Formula; Space group; System; Functional; Remark; Result
amorphous SiO2 with 4.1 OH per nm²; -; "reaction O-[C3H9Si]* + AlCl3 → O-AlCl2* + [C3H9Si]Cl at a full inhibitor layer of (dimethylamino)trimethylsilane (bound by SiMe3(NMe2) + H* → SiC3H9* + C2H7N; 2.8 per nm²), less one molecule per cell,, 1.45 nm² cell"; r2SCAN+rVV10; "one patch of a glass that a learned potential made; the slab has a lower form"; "Bader net atomic charge of the reacting O at the saddle point -1.67 e; Bader net atomic charge of the reacting Si at the saddle point 2.88 e; Bader net atomic charge of the reacting Al at the saddle point 2.54 e; Bader net atomic charge of the reacting Cl at the saddle point -0.78 e"
P at the Σ5 (210)[001] symmetric tilt grain boundary in fcc Cu; -; most stable site, one solute atom per 0.86 nm²; r2SCAN; -; "nearest Cu neighbor distance of the P solute 2.21 Å; Q_Bader(P solute) -0.59 e; volume of the Voronoi polyhedron around the P solute 11.0 Å3"
polar Pca2₁ ZrO2 containing Ni on 3.12% of cation sites together with compensating O-site vacancies on 1.56% of O sites; -; cell and ions relaxed to zero stress, single Zr31NiO63 SQS cell, single-domain state, 1 along the long axis, 3 along P measured from the fluorite phase; LDA; not checked against measurements; "elastic stiffness C11 378 GPa; elastic stiffness C22 378 GPa; elastic stiffness C33 368 GPa; elastic stiffness C23 132 GPa; elastic stiffness C13 127 GPa; elastic stiffness C12 158 GPa"
gas-phase reaction Si(nPr)(NMe2)3 → SiH(NMe2)3 + propene; -; -; CCSD(T)//PBE0-D3(BJ); not checked against measurements; reaction enthalpy change, ΔH_rxn (298 K) 114.6 kJ mol⁻¹
gas-phase reaction Rh(EtCp)(cod) → Rh(cyclo[C(CH2)CHCHCHCH])(cod) + CH3; -; cod: 1,5-cyclooctadiene; r2SCAN-D4//PBE0-D3(BJ); not checked against measurements; molar enthalpy of reaction at 298 K 290.3 kJ mol⁻¹
gaseous Si(NH2)3⁻; -; singlet, anion of: triamidosilicon; ωB97X-D3(BJ); -; "shortest distance from the central silicon atom to a ligand nitrogen atom 1.812 Å; longest Si–N distance from the central atom to a ligand 1.828 Å; N-Si-N bond angle (min.) 93 degrees; largest N–Si–N bond angle 109 degrees"
N_O in amorphous In-Ga oxide (In:Ga = 1:1); -; EF = EC, referenced to ½N2 and ½O2, O site with neighbors Ga (1.89 Å), Ga (1.92 Å), In (2.16 Å) and Ga (2.20 Å) in the pristine host; HISS; "a learned potential made the glass; not checked against measurements, and a related check on crystals missed; one site in one model"; ΔEf (charge -1) 3.67 eV
gas-phase ion-pair formation e⁻ + MeSO3H → CH2SO2OH⁺ (as loosely held pieces) + H⁻ + e⁻; -; parent molecule: methanesulfonic acid; PBE0-D3(BJ)//ωB97X-D3(BJ); "not checked against measurements; DFT may falsely share the charge between the ion's pieces"; reaction threshold energy from thermochemistry at 0 K 10.76 eV
Zn-substituted SrTiO3 perovskite (1 Zn replacing Ti, 1 O vacancy, 8-f.u. cell); -; lowest-energy configuration found, zero stress, space group Pm, pseudocubic axes with a ≤ b ≤ c; LDA; "the same calculation in r2SCAN+rVV10 missed its lab check; the cell is polar, so this may be a frozen ferroelectric's response; omits the quantum motion that keeps real SrTiO3 non-polar"; "ω_soft (E ∥ a) 102 1/cm; polar soft-mode frequency ωSM along b 90 1/cm; soft TO mode frequency for E ∥ c 89 1/cm; soft-mode dielectric strength normalised to the sum over all polar phonons (E ∥ a) 0.26; fractional soft-mode contribution to ε_ion along b 0.16; Δε_soft/ε_ion along c 0.53"
formation of WO2(SiCl3)Cl from WO2Cl2 and SiCl2 via gas-phase insertion; -; -; collision theory for hard spheres 5 Å across; "not checked against measurements; no saddle was found, and the real rate may be far lower; may be far slower at low pressure"; "log10 rate constant (upper bound, cm3 molecule-1 s-1, 100 °C, high-P limit) -9.6; log10 rate constant (upper bound, cm3 molecule-1 s-1, 200 °C, high-P limit) -9.5; log10 rate constant (upper bound, cm3 molecule-1 s-1, 300 °C, high-P limit) -9.5; log10 rate constant (upper bound, cm3 molecule-1 s-1, 400 °C, high-P limit) -9.5"
amorphous Si2N2O functionalized with NH2 at 1.7/nm², OH at 3.4/nm² and NH at 3.4/nm²; -; reaction N-H* + GeCl4 → N-GeCl3* + HCl, simulation cell cross-section 1.18 nm²; r2SCAN+rVV10; "its edge-sharing tetrahedra may be unusually reactive; one patch of a glass that a learned potential made; the slab has a lower form"; length of the new Ge-N bond in the product 1.78 Å
gaseous BiF4⁺; -; singlet, cation of: bismuth tetrafluoride; ωB97X-D3(BJ); -; "Hirshfeld charge q(Bi) 1.32 e; charge on each fluorine atom by Hirshfeld partitioning -0.08 e"
gas-phase reaction GaBr3(NMe3) → GaBr3 + NMe3; -; -; a collision-limit estimate on r2SCAN-D4//PBE0-D3(BJ); not checked against measurements; "maximum possible log10 k∞ at 200 °C, k∞ in s⁻¹ 2.8; maximum possible log10 k∞ at 300 °C, k∞ in s⁻¹ 5.6; maximum possible log10 k∞ at 400 °C, k∞ in s⁻¹ 7.6"
polar Pca2₁ HfO2 containing Al on 12.5% of cation sites together with compensating O-site vacancies on 3.12% of O sites; -; (111) growth plane, 0% biaxial strain, disorder represented by a single quasi-random Hf28Al4O62 supercell; r2SCAN+rVV10; a more distorted form of the stress-free polar phase is lower; "Born effective charge Z* of Al (average) 3.28 e; Born effective charge Z* of Hf (average) 5.10 e; Born effective charge Z* of O (average) -2.52 e"
otherwise H-terminated Si(111); -; reaction SiH3CH3(g) → SiH3* + CH3* (dissociative adsorption) at two neighbouring top atoms (bare Si and bare Si), periodic surface cell, 1.15 nm²; transition-state theory on RPBE//r2SCAN+rVV10; r2SCAN+rVV10 missed its lab check on barriers; "log10 of the number of barrier crossings per second per free site from the gas at 1 Torr, 400 °C -7.2; log10 of the number of barrier crossings per second per free site from the gas at 1 Torr, 600 °C -5.0; log10 of the number of barrier crossings per second per free site from the gas at 1 Torr, 800 °C -3.7; log10 of the number of barrier crossings per second per free site from the gas at 1 Torr, 1000 °C -2.7"
monolayer MoS2, with one top S in 16 missing; -; etch step SF6(g) → F (on 3 Mo) + SF5 (near the surface, with no covalent bond to it), where the SF5 is held as an anion (SF6 breaking its S-F bond), supercell cross-section 1.40 nm²; r2SCAN+rVV10; charges from the smooth valence density; "partial charge (Bader) on the reacting molybdenum at the transition state 1.23 e; partial charge (Bader) on the reacting sulfur at the transition state 3.27 e; partial charge (Bader) on the reacting fluorine at the transition state -0.61 e"
N on O's site in amorphous Ga-Zn oxide (Ga:Zn = 2:1); -; at an O site originally bonded to Ga at 1.85 Å, Ga at 2.03 Å, Zn at 2.12 Å, Zn at 2.15 Å, Fermi level at the conduction band minimum, against ½N2 and ½O2; DD-PBE0; "a learned potential made the glass; not checked against measurements, and a related check on crystals missed; one site in one model"; ΔEf (charge -1) 2.73 eV
reaction dmbd* → CH3C(CH)C(CH2)CH3* + H* on Ru(10-15); -; dmbd: 2,3-dimethylbutadiene; harmonic transition-state theory on RPBE//rev-vdW-DF2; -; "base-10 logarithm of the forward reaction rate constant in s⁻¹ at 200 °C 5.3; base-10 logarithm of the forward reaction rate constant in s⁻¹ at 300 °C 6.7; base-10 logarithm of the forward reaction rate constant in s⁻¹ at 400 °C 7.7; base-10 logarithm of the per-site reverse rate constant in s⁻¹ at 300 °C and unit coverages 9.4; reactive sticking coefficient at 300 °C (log10) 0.0"
Si-terminated bare CoSi2(111) surface (outermost trilayer Si-Co-Si); -; C atom (bonded to 2 H and 2 C) of intact adsorbed CpH, at a coverage of 0.91/nm²; RPBE ΔSCF on r2SCAN+rVV10 geometries; not checked against measurements; core-level C 1s binding-energy shift (relative to C bonded to 2 H and 2 C in gaseous CpH, after adding the adsorbate-free surface's work function) -1.49 eV
interstitial-type O defect in an electrode/dielectric/electrode stack of TiN(001) and amorphous Ta2O5 with 5.2 more O per square nanometre; -; 1.8 Å from the terminating plane of the electrode at interface 2, density per area 8.6×10¹³ cm⁻²; r2SCAN; "one site in one model; includes another atom's leaving its site; not checked against measurements"; defect formation energy at the electrode Fermi level, referenced to O2 molecules -2.92 eV
electron-impact fragmentation of SnClI gas into the cation SnI⁺ and the atomic anion Cl⁻; -; -; r2SCAN-D4//ωB97X-D3(BJ); not checked against measurements; reaction threshold energy from thermochemistry at 0 K 7.35 eV
InLuPd; P-62m; structure optimized with r2SCAN; HSE06; -; "a-axis ρ₀λ figure of merit in the constant-mean-free-path approximation 23.8 ×10⁻¹⁶ Ω m²; ρλ along the c axis at constant λ 9.29 ×10⁻¹⁶ Ω m²; ρ0λ from the directionally averaged conductivity in the constant-mean-free-path approximation 15.7 ×10⁻¹⁶ Ω m²"
Ru(tmm)(CO)3 adsorbed on Ru/Si-terminated CsCl-type RuSi(110) precovered with 2.4 tmm per nm²; -; 1.7 nm² cell, tmm: trimethylenemethane; r2SCAN+rVV10//rev-vdW-DF2; the same calculation in rev-vdW-DF2 missed its lab check on clean surfaces; "energy of adsorption (negative = exothermic) -0.64 eV; adsorption energy penalty vs. the clean surface (positive = weaker binding) -0.01 eV"
fluorinated bixbyite In2O3(111), with 3.4 F per nm²; -; ligand transfer F* + SOCl2 → Cl* + SOFCl, which hands Cl to a top In atom (originally bonded to 3 O and 3 F), 1.78 nm² cell; r2SCAN+rVV10; -; "r(Cl-In) at the TS, bond formed 2.50 Å; r(S-F) at the TS, bond formed 1.94 Å; interatomic S-Cl distance in the activated complex (bond cleaved by the reaction) 2.81 Å; lower bound on the imaginary frequency of the transition state 54 1/cm"